Calculated properties

Formula & Symmetry & Case & Functional & Result & measured \\
\hline
ordered Zr$_{0.5}$Ti$_{0.5}$Si & Pmc2$_1$ & under biaxial strain of +1.2% in the (001) plane & GGA-PBEsol & lattice parameter along the a axis 3.745 Å; unit cell dimension b 5.200 Å; c 6.673 Å; calculated density 4.990 g/cm³; mean nearest-neighbor separation 2.546 Å; minimum first-shell coordination distance d$_{min}$ of Si 2.440 Å & - \\
MoAg & P4/mmm & under biaxial strain of +2.4% in the (001) plane & GGA-PBEsol & lattice parameter along the a axis 2.706 Å; c 4.379 Å; calculated density 10.56 g/cm³; mean nearest-neighbor separation 2.706 Å; minimum first-shell coordination distance d$_{min}$ of Mo 2.706 Å; longest Mo bond length in the first coordination shell 2.908 Å & - \\
TiW & Cmmm & under biaxial strain of +1% in the (010) plane & GGA-PBE & lattice parameter along the a axis 3.205 Å; unit cell dimension b 4.502 Å; c 4.530 Å; calculated density 11.78 g/cm³; mean nearest-neighbor separation 2.763 Å; minimum first-shell coordination distance d$_{min}$ of W 2.763 Å & - \\
YTiZr$_2$ & P3m1 & under biaxial strain of -0.5% in the (0001) plane & GGA-PBE & lattice parameter along the a axis 3.241 Å; c 31.10 Å; calculated density 5.620 g/cm³; mean nearest-neighbor separation 3.077 Å; minimum first-shell coordination distance d$_{min}$ of Zr 2.981 Å; longest Zr bond length in the first coordination shell 3.440 Å & - \\
Ga$_2$NP & P3m1 & - & GGA-PBE & lattice parameter along the a axis 3.558 Å; c 17.64 Å; calculated density 4.752 g/cm³; mean nearest-neighbor separation 2.099 Å & - \\
Ti$_2$AgAl$_5$ & P2 & - & r²SCAN & lattice parameter along the a axis 4.953 Å; unit cell dimension b 5.583 Å; c 4.963 Å; calculated density 4.323 g/cm³; mean nearest-neighbor separation 2.759 Å; angle β between the conventional lattice vectors a and c 108.7 deg & - \\
GaAlNP & Pmm2 & uniaxial strain ∥ [100]: +0.75% & GGA-PBEsol & lattice parameter along the a axis 3.515 Å; unit cell dimension b 3.530 Å; c 4.873 Å; calculated density 3.892 g/cm³; mean nearest-neighbor separation 2.067 Å; minimum first-shell coordination distance d$_{min}$ of Al 1.966 Å & - \\
BaPbZr2O6 & Amm2 & -2% biaxial strain in the (100) plane & GGA-PBEsol & lattice parameter along the a axis 8.417 Å; unit cell dimension b 5.764 Å; c 5.833 Å; calculated density 7.311 g/cm³; mean nearest-neighbor separation 2.151 Å; minimum first-shell coordination distance d$_{min}$ of O 2.015 Å & - \\
ordered Ta$_{0.75}$Nb$_{0.25}$Co$_2$ & R3m & ferromagnetic & GGA-PBEsol & lattice parameter along the a axis 4.693 Å; c 22.99 Å; calculated density 12.58 g/cm³; mean nearest-neighbor separation 2.473 Å & - \\
TiAl$_3$C$_3$ & P6$_3$/mmc & - & GGA-PBE & lattice parameter along the a axis 3.310 Å; c 16.34 Å; calculated density 3.531 g/cm³; mean nearest-neighbor separation 2.042 Å; minimum first-shell coordination distance d$_{min}$ of Al 1.911 Å; longest Al bond length in the first coordination shell 2.034 Å & - \\
ordered PbSi$_{0.5}$Ge$_{0.5}$N$_2$ & P3m1 & under biaxial strain of +1% in the (0001) plane & PBE+D3(BJ) & lattice parameter along the a axis 3.213 Å; c 14.36 Å; calculated density 7.386 g/cm³; mean nearest-neighbor separation 1.939 Å; minimum first-shell coordination distance d$_{min}$ of Pb 2.264 Å; longest Pb bond length in the first coordination shell 2.267 Å & - \\
Ni2BO3F & Pnma & - & PBE+U & lattice parameter along the a axis 9.347 Å; unit cell dimension b 3.113 Å; c 9.501 Å & - \\
LiOH & P4/nmm & under biaxial strain of +1% in the (001) plane & r2SCAN+D3(BJ) & lattice parameter along the a axis 3.510 Å; c 4.032 Å; calculated density 1.601 g/cm³; mean nearest-neighbor separation 1.289 Å; minimum first-shell coordination distance d$_{min}$ of Li 1.941 Å; longest Li bond length in the first coordination shell 1.941 Å & unstrained LiOH (P4/nmm): density 1.5 g/cm³ (298 K); unstrained LiOH (tetragonal, P4/nmm): a = 3.55, c = 4.35 Å \\
WMoO6 & Pm & +3.6% biaxial strain in the (001) plane & rev-vdW-DF2 & lattice parameter along the a axis 3.980 Å; unit cell dimension b 3.874 Å; c 6.970 Å; calculated density 5.997 g/cm³; mean nearest-neighbor separation 1.796 Å; minimum first-shell coordination distance d$_{min}$ of Mo 1.681 Å & - \\
cubic Mn$_2$O$_3$ & - & - & GGA-PBEsol & lattice parameter along the a axis 9.382 Å; calculated density 5.080 g/cm³; mean nearest-neighbor separation 1.917 Å & a = 9.411 Å (bixbyite, cubic), density 4.89 g/cm³ (α, 298 K) \\
BaCaF4 & R-3m & -1% biaxial strain in the (0001) plane & GGA-PBE & lattice parameter along the a axis 4.169 Å; c 41.04 Å; calculated density 4.088 g/cm³; mean nearest-neighbor separation 2.448 Å; minimum first-shell coordination distance d$_{min}$ of F 2.292 Å; longest F bond length in the first coordination shell 3.198 Å & - \\
cubic ZrO$_2$ & Fm$\bar{3}$m & under 12 GPa & GGA-PBEsol & lattice parameter along the a axis 4.982 Å; calculated density 6.620 g/cm³; mean nearest-neighbor separation 2.157 Å; minimum first-shell coordination distance d$_{min}$ of Zr 2.157 Å; longest Zr bond length in the first coordination shell 2.157 Å; relative volume variation -4.212 % & ZrO2 (cubic, Fm-3m) at ambient pressure: density 5.89 g/cm³ (single crystal); ZrO2 (fluorite, Fm-3m) at ambient pressure: a = 5.08 Å \\
FeTaS$_4$ & P$\bar{6}$m2 & - & rev-vdW-DF2 & lattice parameter along the a axis 3.247 Å; c 11.64 Å; calculated density 5.704 g/cm³; mean nearest-neighbor separation 2.376 Å & - \\
Ir$_2$GeSi$_2$ & I4/mmm & under biaxial strain of +2.25% in the (001) plane & GGA-PBEsol & lattice parameter along the a axis 4.167 Å; c 9.319 Å; calculated density 10.53 g/cm³; mean nearest-neighbor separation 2.507 Å; minimum first-shell coordination distance d$_{min}$ of Ge 3.126 Å; longest Ge bond length in the first coordination shell 3.166 Å & - \\
ordered Cd$_{0.5}$Zn$_{0.5}$Te & P$\bar{4}$m2 & under biaxial strain of +1.2% in the (110) plane & GGA-PBEsol & lattice parameter along the a axis 4.419 Å; c 6.390 Å; calculated density 5.765 g/cm³; mean nearest-neighbor separation 2.691 Å; minimum first-shell coordination distance d$_{min}$ of Cd 2.802 Å; longest Cd bond length in the first coordination shell 2.802 Å & - \\
ordered W$_{0.75}$Mo$_{0.25}$O$_3$ & Pmm2 & uniaxial strain ∥ [010]: +2.4% & GGA-PBE & lattice parameter along the a axis 5.286 Å; unit cell dimension b 10.96 Å; c 3.993 Å; calculated density 6.028 g/cm³; mean nearest-neighbor separation 1.838 Å; minimum first-shell coordination distance d$_{min}$ of O 1.720 Å & - \\
ordered Ga$_{0.6}$Al$_{0.4}$Sb & R3m & - & GGA-PBE & lattice parameter along the a axis 4.402 Å; c 53.84 Å; calculated density 4.809 g/cm³; mean nearest-neighbor separation 2.693 Å; minimum first-shell coordination distance d$_{min}$ of Ga 2.688 Å; longest Ga bond length in the first coordination shell 2.696 Å & - \\
AsNbO$_4$ & Pnna & - & GGA-PBE & lattice parameter along the a axis 5.533 Å; unit cell dimension b 11.87 Å; c 5.094 Å; calculated density 4.604 g/cm³; mean nearest-neighbor separation 1.840 Å & - \\
ordered Cd$_{0.5}$Zn$_{0.5}$Se$_{0.5}$Te$_{0.5}$ & R3m & - & GGA-PBEsol & lattice parameter along the a axis 4.300 Å; c 21.02 Å; calculated density 5.687 g/cm³; mean nearest-neighbor separation 2.537 Å & - \\
TiGaAl & I41md & +3% uniaxial strain along [001] & GGA-PBEsol & lattice parameter along the a axis 3.874 Å; c 24.84 Å; calculated density 5.152 g/cm³; mean nearest-neighbor separation 2.694 Å; minimum first-shell coordination distance d$_{min}$ of Ti 2.696 Å; longest Ti bond length in the first coordination shell 3.078 Å & - \\
MgGeO$_3$ & R32 & under biaxial strain of -1.6% in the (11$\bar{2}$0) plane & r²SCAN & lattice parameter along the a axis 4.946 Å; c 13.14 Å; calculated density 5.120 g/cm³; mean nearest-neighbor separation 1.909 Å; minimum first-shell coordination distance d$_{min}$ of Mg 1.955 Å; longest Mg bond length in the first coordination shell 2.181 Å & unstrained MgGeO3 (ilmenite, R-3): density 4.97 g/cm³ \\
MoReS3Se & Pm & +2% biaxial strain in the (001) plane & PBE+D3(BJ) & lattice parameter along the a axis 5.596 Å; unit cell dimension b 3.198 Å; c 12.15 Å; calculated density 6.982 g/cm³; mean nearest-neighbor separation 2.411 Å; minimum first-shell coordination distance d$_{min}$ of S 2.367 Å & - \\
AsSbSeTe2 & R3m & - & PBE+D3(BJ) & lattice parameter along the a axis 4.068 Å; c 28.77 Å; calculated density 6.413 g/cm³; mean nearest-neighbor separation 2.885 Å & - \\
Pb$_3$P$_2$As$_4$Cl$_4$ & P3m1 & - & rev-vdW-DF2 & lattice parameter along the a axis 6.407 Å; c 9.771 Å; calculated density 5.379 g/cm³; mean nearest-neighbor separation 2.408 Å & - \\
CoPdPt$_2$Ge$_2$Si$_2$ & I4mm & under biaxial strain of +1.5% in the (001) plane & GGA-PBEsol & lattice parameter along the a axis 4.848 Å; c 9.805 Å; calculated density 10.91 g/cm³; mean nearest-neighbor separation 2.396 Å; minimum first-shell coordination distance d$_{min}$ of Co 2.281 Å; longest Co bond length in the first coordination shell 2.544 Å & - \\
Ca$_3$LuNiO$_6$ & R$\bar{3}$c & - & PBE+U & lattice parameter along the a axis 9.328 Å; c 10.90 Å & - \\
Zn4SeTe3 & R3m & -0.75% uniaxial strain along [0001] & GGA-PBE & lattice parameter along the a axis 4.306 Å; c 41.72 Å; calculated density 5.379 g/cm³; mean nearest-neighbor separation 2.598 Å; minimum first-shell coordination distance d$_{min}$ of Zn 2.479 Å; longest Zn bond length in the first coordination shell 2.666 Å & - \\